Calculated properties

amorphous Sb21Se79 / a learned potential (remark: the network and its density may be an artifact of the potential) / mean coordination number (MCN) 2.271
a-Sb23Se51S26 / r2SCAN+rVV10 / average CN 2.260 / ΔEf -0.060 eV/atom
a-Sb21Te14S65 / r2SCAN+rVV10 / average CN 2.250 / ΔEf -0.056 eV/atom
a-Sb8Se92 / r2SCAN+rVV10 / average CN 2.080 / ΔEf 0.033 eV/atom
amorphous Sb22Ge10Se68 / a learned potential / mean coordination number (MCN) 2.480
a-Si10Sb18Se72 / a learned potential (remark: the network and its density may be an artifact of the potential) / mean coordination number (MCN) 2.406